Simulation summary

Calculations on InAg2Au3 [P-6m2] (+0.75% shear, axes [11-20] and [0001]) with BEEF-vdW yield a density of states within about 0.2 eV of the Fermi level of 0.292 states/eV per atom, an energy relative to the unstrained cell of 0.078 meV/atom and a shear stress of 0.162 GPa.
Calculations on In2Co3W [P4/mmm] with DFT-PBEsol yield a density of states within about 0.2 eV of the Fermi level of 0.893 states/eV per atom, a shear modulus (Hill average) of 76.89 GPa, a Young's modulus (Hill average) of 202.2 GPa, an elastic constant C11 of 276.6 GPa, an elastic constant C12 of 123.1 GPa and an elastic constant C13 of 151.1 GPa.
With hybrid DFT (HSE06), we obtain for LiAu5Al [P4/mmm] a density of states within about 0.2 eV of the Fermi level of 0.238 states/eV per atom.
With GW (G0W0 from PBEsol), we obtain for FeSi2 [Fm-3m] (+2.4% biaxial strain in the (001) plane) a density of states within about 0.2 eV of the Fermi level of 0.919 states/eV per atom and a mean Fermi velocity of 3.913 10⁵ m/s.
With HSEsol, we obtain for SnGeSi [P-3m1] ((0001) biaxial strain, ε = +3%) a density of states within about 0.2 eV of the Fermi level of 0.030 states/eV per atom.
Calculations on L21 InCu2Sc ((001) biaxial strain, ε = -1%) with DFT-PBEsol yield a density of states within about 0.2 eV of the Fermi level of 0.366 states/eV per atom, a mean Fermi velocity of 5.914 10⁵ m/s, an energy relative to the unstrained cell of 1.361 meV/atom and a mean in-plane stress, positive in tension of -1.311 GPa.
With HSE06+D3(BJ), we obtain for SnNbS2Se2 [P-3m1] a density of states within about 0.2 eV of the Fermi level of 0.289 states/eV per atom, a shear modulus (Hill average) of 34.65 GPa, a Young's modulus (Hill average) of 84.58 GPa, an elastic constant C11 of 154.6 GPa, an elastic constant C12 of 40.18 GPa and an elastic constant C13 of 18.19 GPa.
With DFT (r2SCAN), we obtain for ordered InAs0.25Sb0.75 [P3m1] a density of states within about 0.2 eV of the Fermi level of 0.029 states/eV per atom.